Computed values

| crystal | symmetry | theory | remark | result |
|---|---|---|---|---|
| Ti6Al2H | Fm-3m | phonons alone in r2SCAN, at 300 K | - | mean free path of electrons at 300 K in r2SCAN, with any correction for spin-orbit coupling 3.5 nm; phonon-limited resistivity at 300 K 62.15 μΩ cm |
| beta-gallium | - | phonons alone in r2SCAN, at 300 K | relaxed again into space group Cmcm | mean free path of electrons at 300 K in r2SCAN, with any correction for spin-orbit coupling 8.0 nm; phonon-limited resistivity at 300 K in r2SCAN, with any correction for spin-orbit coupling 9.76 μΩ cm |
| Sc3ZnC | Imma | phonons alone in r2SCAN, at 300 K | - | mean free path of electrons at 300 K in r2SCAN, with any correction for spin-orbit coupling 1.6 nm; phonon-limited resistivity at 300 K in r2SCAN, with any correction for spin-orbit coupling 181.60 μΩ cm |
| YZrN2 | R-3m | phonons alone in r2SCAN, at 300 K | - | mean free path of electrons at 300 K in r2SCAN, with any correction for spin-orbit coupling 9.0 nm; phonon-limited resistivity at 300 K 13.77 μΩ cm |